First-principles data

Mo₃Ag₂ [C2/m] / DFT-LDA / density of states within about 0.2 eV of the Fermi level 0.635 states/eV per atom
Sr₂CaO₃ [P3̄m1], -2.4% biaxial epitaxial strain on (0001), i.e. {111} referred to the cubic parent cell / HSE06 hybrid DFT / theoretical widest gap near the Fermi level 4.812 eV / theoretical gap between filled and empty levels 4.812 eV